First-principles data

A surface Mg atom (bonded to 3 F and 2 O, and to O of the adsorbate; 0.6 Å below the adsorbate-free surface's top heavy atom; one of 3 alike) beside adsorbed atomic O on fluorinated MgO(111), with 13.1 bridging F per nm² (coverage 1.09 per nm²) was studied in r²SCAN+rVV10 (remark: a bond of the surface opens), where its shortest bond length Mg-F equals 1.90 Å, its longest bond length Mg-F equals 2.04 Å, its bond length Mg-O equals 2.21 Å and its bond length Mg-O (to the adsorbate) equals 1.93 Å.